DFT results

| Formula | Symmetry | Case | Functional | Result |
|---|---|---|---|---|
| hexagonal Mg$_{2}$Sr | P6$_{3}$/mmc | neutral missing Mg atom (v$_{\mathrm{Mg}}$) (site 1 of 2), 36-atom cell, Mg-rich | r²SCAN | formation energy 1.02 eV |
| CrP | - | film, in (001) orientation,, about 9 Å thick, with Sb for the outermost P | GGA-PBEsol | work function 4.71 eV |